Calculated properties

formula; space group; case; method; remark; result
ScCo2; Fd-3m; -; DFT-PBEsol; -; magnetic moment per atom 0.58 μ_B/atom
Co1 Ni1 Si4; No. 166; -; DFT-PBE; -; D(EF) 0.198 states/eV per atom
Co3 Ir1; No. 25; -; DFT-PBE; -; "ρ 12.82 g/cm3; ⟨dNN⟩ 2.528 Å; lattice parameter a 2.610 Å; b-axis length 4.130 Å; c-axis lattice parameter 4.432 Å; mean bond length between the Co site and its 12 nearest neighbours 2.564 Å"
rorisite (CaFCl); No. 129; -; DFT-r2SCAN; without LO-TO splitting; ω_max(Γ) 351 1/cm
S3 W1; No. 191; -; PBE+D3(BJ); doubtful; energy relative to the P4/nmm phase 13.57 meV atom⁻¹
Ge1 O4 Zr1; No. 65; -; DFT-PBE; -; average electron effective mass 0.38 m0
Mn1 Te1; No. 36; -; vdW-DF2; -; magnetic moment per atom 0.00 μ_B/atom
Al1 In2 N3; No. 71; with the lattice vectors of Sc2AlN3; DFT (LDA); -; calculated min. direct gap 1.652 eV
C2 Gd1 Os2; No. 70; -; PBE+U; -; magnetic moment per atom 1.46 μ_B/atom
Nb1 O5 Ta1; No. 31; biaxially strained by +0.75% in the (010) plane; DFT-PBEsol; -; "largest Nb–ligand distance in the first coordination shell 2.240 Å; out-of-plane strain ε⊥ for the (010) orientation -0.383 %"
C2 N4 Nb3 Ta3; No. 8; P = 2.5 GPa; DFT-r2SCAN; -; electronic DOS in a window of about ±0.4 eV centered on the Fermi energy 0.326 states/eV per atom
B3AlN3As; P3m1; -; DFT-r2SCAN; -; formation enthalpy -0.77 eV/atom
Ag1 Cs1 F6 In1 Rb1; No. 216; -; DFT-PBE; -; average electron effective mass 0.44 m0
Al2 S3; No. 9; with the lattice vectors of Al2Se3; vdW-DF-cx; -; hole conductivity effective mass (directional harmonic mean) 1.871 m0
RuCo2Cu; Imm2; -4.5% uniaxial strain along [010]; DFT-PBEsol; -; "electronic DOS in a window of about ±0.2 eV centered on the Fermi energy 1.270 states/eV per atom; mean magnitude of the group velocity on the Fermi surface 2.131 10⁵ m/s; electron spin polarization in an energy window around EF -2.73 %; largest atomic spin magnetic moment 1.141 μ_B; tension-positive uniaxial stress -15.54 GPa"
Hf1 Nb1 O8 Zr2; No. 10; -; DFT-PBEsol; -; mean bond length between the Nb site and its 8 nearest neighbours 2.154 Å